crystal; case; functional; remark; initial-state In 1s binding-energy shift (relative to its element's mean in the defect-free film) [eV]; initial-state In 1s binding-energy shift (relative to the same atom without the defect) [eV]
In-Ga-O in the amorphous phase (In:Ga at. ratio 3:1); "In atom (with a share of the trapped electrons; neighbours O at 2.12, 2.18, 2.19, 2.22 and 2.29 Å; nearest metal In at 3.07 Å; 2.4 Å from the defect) at an O vacancy (charge 0; the missing O was bonded to 4 In; nearest metals In at 1.7 Å, In at 2.2 Å, In at 2.4 Å, In at 2.8 Å and In at 3.3 Å)"; r2SCAN meta-GGA; "not checked against measurements; a learned potential made the glass; it may ionize in a larger cell; with the core hole its sign may differ"; 0.32; 0.14